Simulation summary

With MS-PBEl, we obtain for MgCoGe (P4/nmm) a N(E) within ~0.4 eV of E_F of 0.466 states/eV per atom.
Calculations on a neutral H interstitial in Sc2Pt9Zn (P4/mmm) (24-atom cell) with r²SCAN+SOC yield a N(E) within ~0.4 eV of E_F of 0.592 states/eV per atom.
With r2SCAN, we obtain for a nanosheet of NbS2 (niobium disulfide) a N(E) within ~0.4 eV of E_F of 0.513 states/eV per atom.
With r2SCAN, we obtain for the Ga_i^{×} defect in Mg2HfGa5 (P-1) (32-atom host supercell) (remark: doubtful) a N(E) within ~0.4 eV of E_F of 0.317 states/eV per atom.
With r²SCAN+SOC, we obtain for Ti6Ga2N (P4/mmm) a N(E) within ~0.4 eV of E_F of 0.995 states/eV per atom.
Calculations on the Te_Se defect (site 1 of 3) in ordered NbMoS2.5Se1.5 (P1) (site fraction 1/6) with rVV10 yield a N(E) within ~0.4 eV of E_F of 0.614 states/eV per atom.
With HSE06, we obtain for Sr2Pd3AuGa4 (P-4m2) a N(E) within ~0.4 eV of E_F of 0.424 states/eV per atom.
Calculations on the Hg_Zn defect in ScPt6Zn (P4/mmm) (site fraction 1/4) with r²SCAN+SOC yield a N(E) within ~0.4 eV of E_F of 0.677 states/eV per atom.